{"formula": "SnGa", "sg": "No. 186", "xc": "PBE", "formation energy [eV/atom]": 0.15}
{"formula": "Pb3HgMgTe5", "sg": "No. 160", "case": "uniaxial strain ∥ [0001]: +1.6%", "xc": "PBE", "energy relative to the unstrained cell [meV/atom]": 1.004, "uniaxial stress, positive in tension [GPa]": 0.632}
{"formula": "beta-quartz SiO2", "xc": "rigid-ion Morse (force field)", "lowest optical phonon at the zone centre (negative if imaginary) [cm⁻¹]": -76.57}
{"formula": "Rb2AgMnF6", "sg": "No. 225", "case": "uniaxial strain ∥ [111]: -1.6%", "xc": "PET-OMat-S (machine-learned potential)", "energy relative to the unstrained cell [meV/atom]": 0.561, "uniaxial stress, positive in tension [GPa]": -0.678}
{"formula": "Ba2CrSeO6", "sg": "No. 225", "xc": "r²SCAN", "largest spin moment on one atom [μB]": 3.080}
{"formula": "ordered Sn0.2Si0.8C", "sg": "No. 156", "case": "+3% strain along the [1-100] axis, no transverse cell relaxation", "xc": "GFN1-xTB (tight binding)", "theoretical band gap [eV]": 1.84}
{"formula": "Cu4PbP10", "sg": "No. 160", "xc": "r²SCAN", "theoretical band gap [eV]": 0.52}
{"formula": "LaPb3", "sg": "No. 221", "xc": "LDA+SOC", "density of states within about 0.2 eV of the Fermi level [states/eV per atom]": 0.661}